DFT results

gas-phase ion-pair formation e⁻ + SnMe3 → SnMe2⁺ + CH3⁻ + e⁻; r2SCAN-D4//ωB97X-D3(BJ) (remark: not checked against measurements); thermodynamic threshold (T = 0 K) 9.29 eV
one H2O molecule on free-standing pristine hexagonal bilayer SiO2; HSE06-D3(BJ) on r2SCAN+rVV10 geometries (remark: r2SCAN+rVV10 missed its lab check on the few such cases measured); physisorption energy (negative if bound) -0.148 eV; relative energy ΔE at the minimum within the pore (free-gas reference) -0.21 eV